DFT results

an orthorhombic PtGe (011)/cubic Ac (111) stack, coincidence cell 2 was studied in r²SCAN+rVV10, where its W_sep equals 2.62 J m⁻², its minimum atom–atom distance between film and substrate equals 3.06 Å and its Φ(PtGe) − Φ(Ac) equals 1.78 eV.

Within DFT-r2SCAN, the (110) surface of BaTaO3 (space group Pm-3m) is found to have a surface formation energy of 1.40 J m⁻².

Within r²SCAN+rVV10, a rhombohedral SnSb2Te4 (0001)/hexagonal MoSe2 (0001) stack is found to have a W_sep of 0.270 J m⁻², a minimum atom–atom distance between film and substrate of 3.65 Å and an interface dipole of -0.0523 eV.

Within r²SCAN+rVV10 with HSE06 band edges, orthorhombic Al4CO4 (110)/cubic Ge (111) is found to have a valence band offset ΔEv (positive if lower in Ge) of -2.55 eV and a conduction band offset ΔEc (positive if lower in Ge) of 1.99 eV.

a tetragonal In (110)/cubic Mo (110) stack, coincidence cell 2 was studied in r²SCAN+rVV10, where its W_sep equals 2.68 J m⁻², its minimum atom–atom distance between film and substrate equals 2.81 Å and its Φ(In) − Φ(Mo) equals -0.676 eV.

a cubic HfN (100)/rhombohedral BaSnF6 (10-10) stack was studied in r²SCAN+rVV10 (remark: this method failed a lab check: work of separation), where its W_sep equals 1.86 J m⁻².

a film of ZrSi on Ge (001) was studied in r²SCAN with HSE06 band edges, where its electron injection barrier equals 0.514 eV and its hole injection barrier equals 0.138 eV.

Within r²SCAN+rVV10 with HSE06 band edges, orthorhombic SrHfO3 (010)/cubic Ge (100) is found to have a valence band offset ΔEv (positive if lower in Ge) of -3.52 eV and a conduction band offset ΔEc (positive if lower in Ge) of 1.55 eV. Measurements on the interface of SrHfO3 with Ge find a valence band offset of 3.27 eV (Ge's edge is the higher).